At the rev-vdW-DF2 level, a layer of atomic F on the Mo(111) surface (9.7 F atoms/nm²) (remark: this method missed its lab check on pure metals) shows a reaction energy per F atom for HF(g) → F* + ½ H2(g), negative if exothermic of -1.41 eV.

According to r2SCAN+rVV10 on rescaled rev-vdW-DF2 geometries, a layer of F atoms adsorbed on the (0001) surface of Ti5Si3 terminated by Si and Ti (F areal density 4.2 atoms nm⁻²) (remark: the same calculation in rev-vdW-DF2 missed its lab check on pure metals; the slab may have a lower magnetic state) has a reaction energy per F atom for HF(g) → F* + ½ H2(g), negative if exothermic of -2.26 eV.

According to BEEF-vdW on rescaled rev-vdW-DF2 geometries, a layer of F atoms adsorbed on the (011) surface of PtSi terminated by Si (b < a < c, 10.1×10¹⁴ F atoms/cm²) (remark: the same calculation in rev-vdW-DF2 missed its lab check on pure metals; the layer reconstructs the surface, and other reconstructions may be lower; metastable, as a structure with a displaced host atom lies lower) has a reaction energy per F atom for HF(g) → F* + ½ H2(g), negative if exothermic of -1.25 eV.

According to RPBE on rescaled rev-vdW-DF2 geometries, a layer of atomic F on the Ni-terminated δ-Ni2Si(100) surface (axes b < a < c, 9.6 F atoms/nm²) (remark: the same calculation in rev-vdW-DF2 missed its lab check on pure metals; the clean slab may be magnetic; the layer reconstructs the surface, and other reconstructions may be lower; metastable, as a structure with another adatom moved lies lower) has a reaction energy per F atom for HF(g) → F* + ½ H2(g), negative if exothermic of -0.40 eV.